First-principles data

amorphous Ga-Zn oxide (Ga:Zn = 1:2), 11 O atoms (those within 4 Å of the defect) at an O vacancy (charge 0; the missing O was bonded to 2 Ga and 2 Zn; nearest metals Ga at 1.6 Å, Ga at 1.7 Å, Zn at 2.6 Å, Zn at 2.8 Å and Zn at 3.3 Å); r2SCAN meta-GGA (remark: not checked against measurements; a learned potential made the glass; includes a lasting rearrangement of the glass); mean O 1s binding energy shift in the initial-state approximation, relative to the same atoms without the defect -0.09 eV
CH3C(CH2)CH3 on the Si-terminated (110) surface of Mo5Si3; optB88-vdW//rev-vdW-DF2 (remark: the same calculation in rev-vdW-DF2 missed its lab check on binding energies); ΔG of adsorption at 200 °C and a pressure of 10 Pa, harmonic adsorbate model -0.01 eV; ΔG of adsorption at 300 °C and a pressure of 10 Pa, harmonic adsorbate model 0.26 eV; ΔG of adsorption at 400 °C and a pressure of 10 Pa, harmonic adsorbate model 0.53 eV